Calculations on Li on Ga's site at the threading mixed (a+c) dislocation in GaN (space group #186) (1/3⟨11-23⟩ dislocation on (1-100), line parallel to [0001], energetically preferred core among those found, defect–defect distance along the line 10.4 Å) with r²SCAN (remark: not checked against measurements) yield a transition level above the bulk valence band (0/-2, at the core) of 1.50 eV, a transition level above the bulk valence band (0/-1, in the bulk) of 0.25 eV and a transition level above the bulk valence band (-1/-2, in the bulk) of 0.73 eV. With r²SCAN, we obtain for Mn on Ga's site at the As core of the perfect 60° dislocation in GaAs (space group #216) (Burgers vector 1/2⟨110⟩, line along ⟨110⟩, glide plane (111), core structure: glide set, with a 5/7 ring and a single period, one defect per 16.0 Å of line) (remark: not checked against measurements) a transition level above the bulk valence band (0/-1, in the bulk) of 0.11 eV. Calculations on Ge on Si's site at the C core of the basal 30° Shockley partial in SiC (space group #186) (4H polytype, Burgers vector 1/3⟨1-100⟩, line along ⟨11-20⟩, glide plane (0001), core structure: glide set, with its core atoms paired along the line, one defect per 12.3 Å of line) with r²SCAN (remark: not checked against measurements) yield a transition level above the bulk valence band (0/-1, at the core) of 1.74 eV. Calculations on interstitial O at the threading screw (c-type) dislocation in AlN (space group P63mc) (Burgers vector [0001], line along [0001], lowest core structure found, one defect per 10.0 Å of line) with r²SCAN (remark: not checked against measurements) yield a transition level above the bulk valence band (+2/0, at the core) of 1.43 eV, a transition level above the bulk valence band (0/-2, at the core) of 2.89 eV, a transition level above the bulk valence band (+2/0, in the bulk) of 1.23 eV and a transition level above the bulk valence band (0/-2, in the bulk) of 2.70 eV. With r²SCAN, we obtain for Zn on Al's site at the Al core of the 30° Shockley partial in AlP (space group #216) (Burgers vector 1/6⟨112⟩, line along ⟨110⟩, glide plane (111), core structure: glide set, with its core atoms paired along the line, one defect per 15.5 Å of line) (remark: not checked against measurements) a transition level above the bulk valence band (0/-1, in the bulk) of 0.15 eV. With r²SCAN, we obtain for Fe on Al's site at the Al core of the 90° Shockley partial in AlAs (space group #216) (Burgers vector 1/6⟨112⟩, line along ⟨110⟩, glide plane (111), core structure: glide set, with the double-period reconstruction, one defect per 16.1 Å of line) (remark: not checked against measurements) a transition level above the bulk valence band (0/-1, in the bulk) of 0.98 eV. Calculations on interstitial W at the Frank partial of vacancy type in Si (space group #227) (Burgers vector 1/3⟨111⟩, line along ⟨110⟩, fault plane (111), core structure: 5/7 ring, with every atom fourfold, one defect per 15.4 Å of line) with r²SCAN (remark: not checked against measurements) yield a transition level above the bulk valence band (+1/0, in the bulk) of 0.12 eV. With HSE06 on r2SCAN geometries, we obtain for Ge on P's site at the B core of the 30° Shockley partial in BP (space group #216) (Burgers vector 1/6⟨112⟩, line along ⟨110⟩, glide plane (111), core structure: glide set, with its core atoms paired along the line, one defect per 12.8 Å of line) (remark: not checked against measurements; includes the potential of a charged line, which depends on the cell) a transition level above the bulk valence band (+1/0, at the core) of 0.19 eV and a transition level above the bulk valence band (0/-1, at the core) of 0.57 eV.